| crystal | space group | system | method | remark | result |
|---|---|---|---|---|---|
| monoclinic Cu4PbGeS4Se2 | Cm | - | DFT (PBEsol) | - | density of states within about 0.4 eV of the Fermi energy 0.337 states/eV per atom; mixing energy relative to Cu2GeS2Se and Cu2PbS2Se in the Imm2 structure 12.35 meV per atom |
| WSb2S | C2/m | (110) surface, 15.6 Å film | N12 | doubtful: it includes the strain energy of another functional's geometry | E_surf 0.88 J/m² |
| trigonal FeCoAl | P3m1 | neutral aluminum antisite on the cobalt site (14-fold site), pure-element reservoirs, 36-atom supercell | DFT (PBEsol) | - | defect formation energy 0.50 eV |
| (100)-oriented monoclinic WTi3Mo2C6 surface | C2/m | 4.6 Å thin film | r2SCAN meta-GGA | - | mean nearest-neighbour distance 2.084 Å; distance between the top and bottom atomic planes of the slab 3.155 Å; separation of the closest pair of atoms 2.039 Å |
| orthorhombic CsB3H8 | Cmcm | neutral vacant boron site (5-fold site), pure-element reservoirs, 72-atom supercell | DFT-LDA | doubtful: it includes the strain energy of another functional's geometry | defect formation energy 2.58 eV |
| tetragonal NpRh2Ge2 | I4/mmm | silicon dopant on a germanium site, 25% Si-doped | r2SCAN meta-GGA | - | density of states within about 0.4 eV of the Fermi energy 0.644 states/eV per atom; spin polarization near the Fermi level 34.27 %; net spin magnetic moment per cell 8.754 Bohr magnetons; maximum atom-resolved spin moment 3.823 Bohr magnetons |
| (11-20)-oriented rhombohedral Mn2ZnC surface | R-3m | 5.6 Å thin film | HSE06 hybrid DFT | - | density of states within about 0.2 eV of the Fermi energy 0.349 states/eV per atom; spin polarization near the Fermi level -17.36 %; maximum atom-resolved spin moment 3.313 Bohr magnetons |
| RbNbCl6 | R-3m | Cs substituting for Rb, 25% Cs | DFT-LDA | - | computed widest band gap in the vicinity of the Fermi level 2.037 eV; computed gap between the highest occupied and lowest unoccupied levels 2.037 eV |